Simulation summary

We ran DD-RSH-CAM on the point defect Cl<sub>Se</sub> in As<sub>2</sub>Se<sub>3</sub> in C2/m, No. 12 (on the 4i site with 3 As neighbours at a mean 2.62 Å) and found that its shortest Cl–As bond length, q = +1 is 2.36 Å, its chlorine displacement from the lattice site in the +1 charge state is 0.17 Å, its shortest Cl–As bond length, q = -1 is 2.32 Å and its chlorine displacement from the lattice site in the -1 charge state is 0.53 Å. When the point defect Cl<sub>i</sub> in GeAsSe in Pnna, No. 52 is calculated with HSE06 hybrid DFT, the shortest Cl–As bond length, q = +1 is 2.14 Å and the shortest Cl–Ge bond length, q = -1 is 2.79 Å.